Crystal  Symmetry  Method  Result  experiment
monoclinic Fe2Si2O7  C2/m  r2SCAN+U  calculated density 3.94 g/cm³; energy relative to the most stable decomposition products 42 meV atom⁻¹  -
rhombohedral ordered CdTe0.8S0.2  R3m  r2SCAN+rVV10  calculated density 5.62 g/cm³; energy relative to the most stable decomposition products 32 meV atom⁻¹; cohesion energy 2.50 eV atom⁻¹  -
orthorhombic SnO  Cmcm  optB86b-vdW  calculated density 5.24 g/cm³; energy relative to the most stable decomposition products 61 meV atom⁻¹  SnO (tetragonal, P4/nmm): density = 6.45 g/cm³ (298 K)
orthorhombic Ni29Al5P5  Pmmm  r²SCAN  calculated density 7.62 g/cm³; energy relative to the most stable decomposition products 26 meV atom⁻¹; cohesion energy 4.81 eV atom⁻¹; density of states at the Fermi level 0.40 per eV per atom  -
V2F9  P21/c  r2SCAN+rVV10  calculated density 3.28 g/cm³; energy relative to the most stable decomposition products 14 meV atom⁻¹; cohesion energy 4.64 eV atom⁻¹  -
trigonal Bi10MnTe7  P-3m1  r2SCAN+U+rVV10  calculated density 8.26 g/cm³; density of states at the Fermi level 0.03 per eV per atom  -
monoclinic Mg15TiV4O20  P21/m  r2SCAN+U  calculated density 4.07 g/cm³; energy relative to the most stable decomposition products 35 meV atom⁻¹  -
K6NaCu7Te7  P63/m  r2SCAN+rVV10  calculated density 4.61 g/cm³; energy relative to the most stable decomposition products 25 meV atom⁻¹; cohesion energy 3.19 eV atom⁻¹  -
rhombohedral LaMg2Ni9  R-3m  r²SCAN  calculated density 7.39 g/cm³; energy relative to the most stable decomposition products 8 meV atom⁻¹; cohesion energy 4.28 eV atom⁻¹; density of states at the Fermi level 0.67 per eV per atom  density = 7.11 g/cm³
monoclinic Mn3FeTa2N6  P21  r²SCAN  calculated density 7.24 g/cm³; energy relative to the most stable decomposition products 69 meV atom⁻¹; cohesion energy 5.69 eV atom⁻¹  -
orthorhombic TaPd4PtAu2Bi  Amm2  GGA-PBEsol  calculated density 14.64 g/cm³; energy relative to the most stable decomposition products 50 meV atom⁻¹; density of states at the Fermi level 0.36 per eV per atom  -
orthorhombic BiCuS2  Pnma  r2SCAN+rVV10  calculated density 6.48 g/cm³; energy relative to the most stable decomposition products -3 meV atom⁻¹; cohesion energy 3.58 eV atom⁻¹  density = 6.393 g/cm³ (emplectite, single crystal, X-ray density, X-ray diffraction)